transition-state theory on r²SCAN+rVV10 with PBEsol's prefactor predicts that a single Bi adatom at an A step (with a square microfacet) of Pt(111) (remark: this method missed its lab check on barriers; the slab's magnetism may be an artefact) has a rate per path of hopping along the step's foot (25 °C) of 2400 s⁻¹, a rate per path of hopping along the step's foot (100 °C) of 150000 s⁻¹, a rate per path of hopping along the step's foot (250 °C) of 1.7e+07 s⁻¹ and a rate per path of hopping along the step's foot (400 °C) of 2.2e+08 s⁻¹.